First-principles data

- cubic AuInLiY (F-43m): TASK hole mass (harmonic mean over directions) 0.241 m_e